First-principles data

isolated neutral Ar–Lu atom pair, lowest electronic state found, positive when Lu carries the partial positive charge by scalar-relativistic r2SCAN → dipole moment at a separation of 0.3 Å -0.55 D, dipole moment at a separation of 0.35 Å -2.81 D, dipole moment at a separation of 0.4 Å -4.70 D, dipole moment at a separation of 0.45 Å -2.74 D, dipole moment at a separation of 0.5 Å -2.40 D, dipole moment at a separation of 0.6 Å -2.01 D
gaseous B(SH), name: (sulfanyl)boron by ωB97M-V without VV10//ωB97X-D3(BJ) → permanent dipole moment 2.05 D